At the r2SCAN+rVV10//rev-vdW-DF2 level, the reaction RhCp(CO)2* + O* → RhCp(CO)* + CO2* on Rh(211) precovered with 7.9 O per nm² (lateral cell area: 1.78 nm²) (remark: the same calculation in rev-vdW-DF2 missed its lab check on clean surfaces' barriers; the layer rearranges into a higher form than its reference, and a lower one may exist; an adsorbate's ring lies on the surface, and has nearly left its metal; the barrier may be too low, as DFT didn't follow the whole path; the slab's lower magnetic state isn't used) shows an activation barrier from the separately adsorbed reactants of 1.85 eV.
At the optB88-vdW//rev-vdW-DF2 level, the reaction Cu(dmap)2* + H* → Cu(dmap)* + Hdmap* on Al/Cu-terminated θ-CuAl2(101) (Hdmap: 1-dimethylamino-2-propanol, dmap: 1-dimethylamino-2-propoxide) (remark: the same calculation in rev-vdW-DF2 missed its lab check; a bond is so stretched that an adsorbate may be little more than its pieces; the barrier may be far too high, as the path may not begin at the reactant's lowest pose; only an estimate, as no saddle converged) shows an activation barrier from the separately adsorbed reactants of 0.79 eV.
According to optB88-vdW//rev-vdW-DF2, the reaction NH3* + O* → NH2* + OH* on Si/Ti-terminated Ti5Si3(0001) (remark: the same calculation in rev-vdW-DF2 missed its lab check; the program warned about an electronic state; an adsorbed atom has sunk below the surface) has an activation barrier from the separately adsorbed reactants of 1.94 eV.
According to r2SCAN+rVV10//rev-vdW-DF2, the reaction H2O* + O* → 2 OH* on Al/Cu-terminated η2-CuAl(001) (axes b < c < a) (remark: the same calculation in rev-vdW-DF2 missed its lab check) has an activation barrier from the separately adsorbed reactants of 0.19 eV.